Calculated properties

Ga1 In1 Pt1 (#216), lead replacing gallium, 1 in every 8 substituted; PET-MAD-S 1.6 (machine-learned potential); substitution energy: 0.68 eV
Al2 N1 P1 (#160), germanium replacing phosphorus, 1 in every 7 substituted; PET-OMat-S (machine-learned potential); substitution energy: 1.97 eV
VSe2, Sb substituting for V in a sheet, under +1.6% of biaxial strain in its plane, 1 in 12; MACE-MPA-0 (machine-learned potential) (remark: not the ground state); substitution energy: 2.77 eV
HfNbAl6 (C2/m), Fe substituting for Al (next to 8 Al, 3 Hf and 1 Nb), 1 in 18; PET-OMat-S (machine-learned potential); substitution energy: 0.89 eV
Ba2 O6 Sn1 Zr1 (#225), chlorine replacing oxygen, 1 in every 24 substituted; PBEsol (remark: doubtful: it includes the strain energy of another functional's geometry); substitution energy: 5.32 eV
V1 Zn3 (#221), gallium replacing zinc, 1 in every 24 substituted; r2SCAN; substitution energy: -0.58 eV
Ge1 O4 Si1 (#113), tin replacing germanium, 1 in every 4 substituted; PET-OMAD-S+D3(BJ) (machine-learned potential); substitution energy: 0.91 eV
Al3 In1 (#139), lead replacing aluminum (site 2 of 2), 1 in every 24 substituted; r2SCAN; substitution energy: 0.94 eV
Nb (niobium), tungsten at a substitutional site, 1 in every 32 substituted; SevenNet-0 (machine-learned potential); substitution energy: -0.28 eV
Mo1 S2 Se2 Ta1 (#187), iron replacing molybdenum, ε$_{biaxial}$ = -3%, strain plane (0001) in the ordered-cell basis, doping level 1/4; MACE-MPA-0 (machine-learned potential) (remark: doubtful: it includes the strain energy of another functional's geometry); substitution energy: 2.45 eV
Ag3 In2 Sn1 (#123), mercury replacing indium, 1 in every 8 substituted; PBEsol (remark: doubtful); substitution energy: -0.07 eV
In1 Li5 Tl1 (#160), cadmium replacing thallium, 1 in every 4 substituted; PBE+D3(BJ) (remark: doubtful: it includes the strain energy of another functional's geometry); substitution energy: 0.24 eV
Hg1 S3 Se3 Zn5 (#156), antimony replacing sulfur (next to 3 Hg and 1 Zn), 1 in every 9 substituted; PBE; substitution energy: 1.85 eV
Nb1 Pt2 Si3 (#26), zinc replacing silicon (next to 1 Nb, 5 Pt and 2 Si), 1 in every 12 substituted; PET-OMat-S (machine-learned potential); substitution energy: 0.70 eV
Mg1 O6 Zn5 (#8), lithium replacing zinc (site 1 of 5), 1 in every 15 substituted; PBE (remark: doubtful: it includes the strain energy of another functional's geometry); substitution energy: 0.79 eV
Ge5 Si11 (#6), antimony replacing germanium (site 3 of 5), 1 in every 10 substituted; PBEsol; substitution energy: 0.85 eV